Calculations on GaAuAg2F6 in C2/m, no. 12 with B1WC yield a computed E_gap of 2.63 eV.